| Crystal | Space group | System | Theory | Remark | Result |
|---|---|---|---|---|---|
| Co2Pt2Ni5 | C2/m, No. 12 | - | HSE12 | doubtful: the cell isn't fully relaxed | volume 13.0 Å3/atom |
| Ti3Sn | Pm-3m, No. 221 | Ge replacing Sn, sublattice concentration 1/8 | rVV10+SOC | - | energy of substitution -0.44 eV |